DFT results

Formula	Case	Functional	Remark	Average length of the stretching bonds [Å]	Cartesian force constant of the bonded pair projected onto the bond axis [eV/Å²]
a-SiO2 surface at a coverage of 4.1 OH/nm²	band of the C-C stretch of CH bonded to two C and Hf (2 modes per cell) at the reacting site after the step O-H* + (O)2Hf(C5H5)(NMe2)* → (O)3Hf(C5H5)* + HNMe2 (earlier: HfCp(NMe2)3 binds at O-H and loses NMe2 as HNMe2, then the grafted group loses NMe2 as HNMe2 to another O-H), in-plane cell area of 1.5 nm²	r²SCAN+rVV10	one small patch, and a learned potential made the glass; the product may have lower forms	1.416	29.0